Calculated properties

formula & space group & case & functional & remark & result \\
\hline
amorphous oxide of Ga and Zn in the atomic ratio 5:1 & - & Ga atom (bonded to 4 O; 3.45 Å from the defect) at an O vacancy holding two H (charge +2; as one H on metal and a hydroxyl; the missing O was bonded to 3 Ga; nearest metals Ga at 1.8 Å, Ga at 1.8 Å, Ga at 2.5 Å, Ga at 3.3 Å and Ga at 3.4 Å) & LAK on r2SCAN geometries & such values missed their lab check; a learned potential made the glass & quadrupole coupling C_Q of ⁷¹Ga -12.2 MHz \\
fluorinated m-HfO$_{2}$(-111) (18.3 F/nm²) & - & one impact of a neutral 25 eV Ar atom, incident along the normal, on a line that passes 1.88 Å from F 1.8 Å above the top and 1.18 Å from F 1.2 Å above the top, slab at 0 K & r2SCAN molecular dynamics & the total energy wasn't well conserved; one trajectory, not a mean & kinetic energy of the atoms that stay (at the run's end, after 534 fs) 5.82 eV; gain in potential energy (at the run's end, after 534 fs) 5.88 eV; energy carried off by the damping that stands for the surrounding solid (at the run's end, after 534 fs) 12.74 eV \\
clean Cu(111) surface & - & O atom (bonded to C and Si) of intact adsorbed SiMe(OMe)3, θ = 1.14 nm⁻² & r2SCAN on r2SCAN+rVV10 geometries & the hole is probably overscreened in this small cell; a charge-transfer final state, so the main line may lie higher & Bader charge of O (with the core hole, counting its charge) -0.81 e; adsorbate's gain of Bader electrons with the core hole (which overstates the charge transfer) 0.43 \\
N replacing O near the interface between an Al$_{2}$O$_{3}$ overlayer and GaN(0001) & - & 1.8 Å into amorphous Al$_{2}$O$_{3}$ from interface 2 (N face, (000-1), of GaN), site bonded to 3 Al & r2SCAN & one site in one model; the defect moves or rebonds away from this site; the same calculation in HSE06 missed its lab check & transition level above valence band of GaN (0/-1) 0.56 eV \\
Si substituting for Ir at the coincidence interface of IrAl(110) with Ta-terminated WC-type TaN(0001) & - & Γ = 1/1.14 atoms/nm², 9:16 interface supercell, twisted by 5.9°, TaN lattice strained -0.4% and -4.2% & PBEsol & the same calculation in r2SCAN missed its lab check; an idealized interface, with no sites tried inside the TaN; the conductor would break within itself first & Rice-Wang change in the work of separation per solute atom (negative if embrittling) (solute on the IrAl fracture surface) -0.54 eV \\
gaseous SiF3(OSiH3) & - & name: trifluoro(siloxy)silane & binary-encounter-Bethe (BEB) theory on G0W0 levels//ωB97X-D3(BJ) & not checked against measurements & electron-impact ionization rate coefficient (Maxwellian electrons, kT = 2 eV) 5.7e-17 m³/s; electron-impact ionization rate coefficient (Maxwellian electrons, kT = 3 eV) 7.6e-16 m³/s; electron-impact ionization rate coefficient (Maxwellian electrons, kT = 5 eV) 7.4e-15 m³/s; electron-impact ionization rate coefficient (Maxwellian electrons, kT = 10 eV) 5.2e-14 m³/s \\
amorphous phase of CaMgSi$_{2}$O$_{6}$ & - & one triplet O2 molecule, at one cell's bottleneck, in a ring of 2 Ca, 1 Mg, 3 Si and 6 O atoms, centred 1.74 Å from the nearest atom of the undisturbed glass, closest contact O to O 2.30 Å & PBE0-D3(BJ) on r2SCAN+rVV10 geometries & not checked against measurements; a learned potential made the glass; bonds of the glass change; the search can miss sites where the gas takes an electron or reacts; a lower path may be missing & barrier to permeation (highest point of the easiest path through the glass, relative to the free gas) 3.14 eV; barrier to diffusion (highest point of the easiest path through the glass, relative to the lowest site) 2.39 eV \\
CH3CH(CH3)NH2 adsorbed on Al/Cu-terminated η2-CuAl(001) (axes b < c < a) & - & - & RPBE//rev-vdW-DF2 & the same calculation in rev-vdW-DF2 missed its lab check on binding energies & harmonic free energy of adsorption at 10 Pa (200 °C) 0.60 eV; harmonic free energy of adsorption at 10 Pa (300 °C) 0.85 eV; harmonic free energy of adsorption at 10 Pa (400 °C) 1.10 eV \\
aqueous cleavage of the Si-O bond of Si(OSiH3)2(CH3)-OSiH3 (a cluster model of a low-k organosilicate) by water (helped by F⁻) & - & plus 3 explicit H2O, etchant conc. 1 M, proceeding associatively & LC-ωPBE-D3(BJ)/SMD//B3LYP-D4 & this method missed its lab check & Gibbs energy barrier at 25 °C (largest rise from the reactants or any minimum reached first) 93.7 kJ/mol; log10 of the Eyring rate per bond in s⁻¹ (25 °C, 1 mol/L of etchant) -3.6 \\
MgZnO2 (Pmc21) with Zr on 12.5% of the Zn sites (2.6×10²¹ cm⁻³) & - & ordered alloy, periodic array of neutral dopants, at the undoped r2SCAN lattice, no spin-orbit coupling & r2SCAN & not checked against measurements; the host is distorted throughout the cell; the valence band edge is ill-defined & mean energy of the Zr d level in the conduction band (above the valence band edge) 5.80 eV; bottom of the Zr d level in the conduction band (above the valence band edge) 4.57 eV; top of the Zr d level in the conduction band (above the valence band edge) 9.03 eV; filling of the Zr d level in the conduction band 0.0 %; share on Zr of the Zr d level in the conduction band 53 % \\
α-Ga2O3 (R-3c) with Zr on 6.25% of the Ga sites (2.6×10²¹ cm⁻³) & - & periodic array of neutral dopants, at the undoped r2SCAN lattice, no spin-orbit coupling & LAK on r2SCAN geometries & not checked against measurements; dopant states pin the Fermi level, so the carrier count is an estimate & mean energy of the second-lowest Zr d level in the conduction band (above the valence band edge) 5.91 eV; bottom of the second-lowest Zr d level in the conduction band (above the valence band edge) 5.82 eV; top of the second-lowest Zr d level in the conduction band (above the valence band edge) 6.10 eV; filling of the second-lowest Zr d level in the conduction band 0.0 %; share on Zr of the second-lowest Zr d level in the conduction band 74 % \\
cubic Y$_{2}$O$_{3}$ & - & defect pair of N replacing O and Si replacing Y, charge +3, spin 1/2, on the Y site with 6 O at a mean 2.28 Å, about C1 symmetry, nucleus: Y with 6 O at 2.18 to 2.47 Å, 3.37 Å from the atom with the most spin & PBEsol on HSE06 geometries & - & net spin on the atom (in its Voronoi cell) 0.009 electrons \\
a-InGaZnO$_{4}$ surface at a coverage of 6.9 OH/nm² & - & band of the Ga-O stretch of OH bonded to Ga (2 modes per cell) at the reacting site after the step O-GaMe2* + H2O → O-GaMe(OH)* + CH4 (earlier: GaMe3 binds at O-H and loses Me as CH4), slab model with a cell area of 1.2 nm² & PBEsol & not checked against measurements; one small patch, and a learned potential made the glass; the product may have lower forms; rough, from few k-points & infrared intensity (per cell, summed over both in-plane directions) 330 km/mol \\
Si$_{0.5}$Ge$_{0.5}$(100), with OH on each dimer's Si and H on its Ge, on alternate sides of the row & - & band of the Si-O stretch of OH bonded to Si (mixed with the bend of OH bonded to Si; motion of the slab's own bonds; the lower in wavenumber of 2 such; 3 modes per cell) at the reacting site before the step O-H* + HfCl4 → O-HfCl3* + HCl, slab model with a cell area of 1.2 nm² & PBEsol & one random arrangement of the alloy & harmonic wavenumber (intensity-weighted mean) 782 cm-1 \\
clean (100) surface of TiN & - & reaction SiCl4 → SiCl3* + Cl* (dissociative adsorption), 1.16 nm² simulation cell & transition-state theory on r2SCAN+rVV10 & this method missed its lab check on barriers & log10 of the rate constant of crossing the barrier in s⁻¹ (from the adsorbed state, 100 °C) 11.1; log10 of the rate constant of crossing the barrier in s⁻¹ (from the adsorbed state, 200 °C) 11.8 \\
α-cristobalite SiO2(101) with 4.9 single silanols per nm² & - & reaction O-Ta(NMe2)4* + NH3 → O-Ta(NH2)(NMe2)3* + HNMe2 (co-reactant's ligand exchange; following O-H* + Ta(NMe2)5 → O-Ta(NMe2)4* + HNMe2; the grafted Ta is bonded to one O of the surface), 1.63 nm² cell & RPBE//r2SCAN+rVV10 & r2SCAN+rVV10 missed its lab check on barriers; a barrierless path may exist; a lower path may exist; the saddle may be that of another motion & activation barrier (from the adsorbed state) 0.49 eV; transition-state energy (relative to the separated reactants) 0.55 eV; reverse barrier (from an intermediate) 0.62 eV; overall barrier (largest rise from any state to a later one, desorption included) 0.55 eV \\
amorphous In-Ga-Zn oxide (In:Ga:Zn = 1:4:1) & - & Zn atom (bonded to 5 O at 1.89 to 2.34 Å), defect-free, quenched sample 5 & LAK on r2SCAN geometries & such values missed their lab check; a learned potential made the glass & quadrupole coupling C_Q of ⁶⁷Zn -27.2 MHz \\
amorphous In-Ga-Zn-O (In:Ga:Zn = 2:1:1) & - & In atom (bonded to 6 O; 2.77 Å from the defect) at interstitial H (charge -1; as H on metal; nearest metals In at 1.8 Å, In at 2.1 Å, In at 2.8 Å, Ga at 3.1 Å and In at 3.2 Å) & LAK on r2SCAN geometries & such values missed their lab check, which had only other elements; a learned potential made the glass; usually not the lowest form at this charge & quadrupole coupling C_Q of ¹¹⁵In 272 MHz \\
GaN & - & Ta replacing Ga, charge +1, spin 1/2, about Cs symmetry, nucleus: Ga with 4 N at 1.93 to 1.97 Å, 3.28 Å from the atom with the most spin, mean of 2 alike & r2SCAN on HSE06 geometries & - & quadrupole coupling eQVzz/h of ⁶⁹Ga 12.5 MHz; net spin on the atom (in its Voronoi cell) 0.008 electrons \\
Si(100)-(2×1):H with one H bonded to each Si of every dimer & - & band of the wag of H bonded to two B (mixed with the bend of BH bonded to B and Si; wag of BH2 bonded to B; the higher in wavenumber of 2 such; one mode per cell) at the reacting site after the step Si-H* + B2H6 → Si-B2H5* + H2, slab model with a cell area of 1.2 nm² & PBEsol & not checked against measurements; the product may have lower forms; rough, from few k-points & infrared intensity (per cell, summed over both in-plane directions) 15 km/mol \\
CuAu-type In$_{0.5}$Ga$_{0.5}$As & - & Pd replacing Ga, spin magnetic moments of 1 and 0 μB in charge states 0 and -1, respectively & DD-r2SCAN + one-dimensional multiphonon theory with HSE06 coupling & other routes probably dominate; such values missed their lab check badly, and real capture can be far faster & direct multiphonon capture cross-section at 300 K (electron capture at charge 0) 1.2e-20 cm² \\
RhSi & Pnma, orthorhombic & Na replacing Rh, Δμ$_{i}$ ≤ 0 and vacancy E$_{f}$ ≥ 0 as the only bounds on the rich limits, no limits from other compounds & r2SCAN & not checked against measurements & solution energy (Rh-rich, Na from bulk Na) 3.65 eV; solution energy (Si-rich, Na from bulk Na) 1.96 eV \\
InF$_{3}$ (01-12) surface & - & ligand transfer F* + SiCl4 → Cl* + SiFCl3, which hands Cl to a top In atom (originally bonded to 6 F; already with 1 Cl in place of as many F), in-plane supercell area: 1.17 nm2 & HSE06-D3(BJ)//r2SCAN+rVV10 & r2SCAN+rVV10 missed its lab check on barriers; a lower path may exist; other bonds change too & reverse barrier (from the adsorbed products) 1.08 eV \\
gas-phase dissociative electron attachment e⁻ + CrCp(NH2) → Cr(NH2) + Cp⁻ & - & - & r2SCAN-D4//ωB97X-D3(BJ) & not checked against measurements & thermochemical threshold energy at 0 K 1.68 eV \\
hafnon (HfSiO$_{4}$) & - & Mn replacing Si & HSE06 & less sure for a partly filled d or f shell; the host's gap may be too narrow; this method missed its lab check & transition level above valence band (+1/0) 1.75 eV; transition level below conduction band (+1/0) 5.49 eV; transition level above valence band (0/-1) 3.05 eV; transition level below conduction band (0/-1) 4.20 eV; transition level above valence band (-1/-2) 4.61 eV; transition level below conduction band (-1/-2) 2.63 eV \\
amorphous oxide of In and Ga in the atomic ratio 1:1 & - & O atom (bonded to 3 In and 1 Ga; to 2 In and 1 Ga without the defect; 3.14 Å from the defect) at an O vacancy holding two H (charge 0; as two H on metals; the missing O was bonded to 2 In and 2 Ga; nearest metals Ga at 2.2 Å, Ga at 2.2 Å, In at 2.3 Å, In at 2.8 Å and In at 3.4 Å) & r2SCAN & such values missed their lab check; a learned potential made the glass; the sign means little, as η is near 1 & quadrupole coupling C_Q of ¹⁷O -0.91 MHz; field-gradient asymmetry η 0.95 \\
Mg-doped rock-salt BaO (2 Mg replacing Ba in 16 formula units) & - & single SQS, relaxed to zero stress & PBEsol & not checked against measurements & energy relative to 0.875 rock-salt BaO + 0.125 rock-salt MgO 174.4 meV per formula unit \\
monoclinic Ga$_{2}$O$_{3}$ & - & Sr replacing Ga, charge 0, spin 1/2, on the Ga site with 6 O at a mean 2.00 Å, about C1 symmetry, nucleus: Ga with 6 O at 1.93 to 2.09 Å, 2.09 Å from the atom with the most spin & DD-PBE0 on HSE06 geometries & a lower, rearranged state exists & net spin on the atom (in its Voronoi cell) -0.003 electrons \\
amorphous Al$_{2}$O$_{3}$ film on amorphous SiO$_{2}$ & - & interstitial H (charge -1; 4.5 Å into the amorphous SiO2 from the interface; nearest its centre are H at 0.0 Å, Si at 1.5 Å and O at 2.3 Å) in a stack & PBEsol on HSE06 geometries & atoms' shifts narrowly missed their lab check; one small model of the interface & initial-state O 1s binding-energy shift caused by the defect (one atom 3.6 Å from the defect's centre, the lower in value of 2 sorts there) -1.05 eV; initial-state O 1s binding-energy shift caused by the defect (mean over 2 atoms 3.6 Å from the defect's centre, the higher in value of 2 sorts there) -0.73 eV; initial-state Si 2p binding-energy shift caused by the defect (one atom 3.8 Å from the defect's centre) -1.20 eV \\
amorphous In-Ga-Zn-O (In:Ga:Zn = 3:1:2) & - & In atom (bonded to 6 O; 3.72 Å from the defect) at an O vacancy with one H 2.3 Å away (charge -1; as H on metal; the missing O was bonded to 3 In and 1 Ga; the metals nearest to the vacant site are Ga at 1.8 Å, In at 2.1 Å, In at 2.3 Å, In at 2.7 Å and Zn at 3.0 Å) & HSE06 on r2SCAN geometries & such values missed their lab check, which had only other elements; a learned potential made the glass; the structure isn't a minimum in HSE06; it may ionize in a larger cell; metals trap two of the electrons, and in HSE06 such forms are almost never as stable as charge +1 & quadrupole coupling C_Q of ¹¹⁵In -312 MHz \\
SiH$_{2}$Cl(ads) on NiSi$_{2}$(111) (Si-term., 1.7 PF$_{3}$/nm² preadsorbed) & - & periodic surface cell of 1.15 square nanometres & RPBE//rev-vdW-DF2 & the same calculation in rev-vdW-DF2 missed its lab check on clean surfaces; an adsorbed state may be short-lived & formation energy (against SiH4(g), HCl(g) and H2(g)) -1.07 eV; change in adsorption energy from the clean surface (positive if weaker) -0.11 eV \\
amorphous oxide of In and Ga in the atomic ratio 1:5 & - & Ga atom (bonded to 4 O; 2.89 Å from the defect) at interstitial H (charge -1; as a hydroxyl; nearest metals Ga at 2.5 Å, Ga at 2.5 Å, Ga at 2.6 Å, Ga at 2.6 Å and Ga at 2.9 Å) & HSE06 on r2SCAN geometries & such values missed their lab check; a learned potential made the glass; metals trap two of the electrons, and in HSE06 such forms are almost never as stable as charge +1; includes a lasting rearrangement of the glass & quadrupole coupling C_Q of ⁷¹Ga -29.8 MHz \\